Hf2 S3 Ta1 Te3 in Cm by rev-vdW-DF2 → mean distance between the tantalum site and the 6 closest atoms 2.657 Å
HfW₂TaO₈ (hafnium tungsten tantalum oxide) in P2/m by DFT-PBEsol → mean distance between the tantalum site and the 6 closest atoms 2.056 Å
Se1 Ta2 Te7 W2 in Pm by rev-vdW-DF2 → mean distance between the tantalum site and the 6 closest atoms 2.763 Å
RuTaO₄ (ruthenium tantalum oxide) in P2₁/c by DFT-PBEsol → mean distance between the tantalum site and the 6 closest atoms 2.017 Å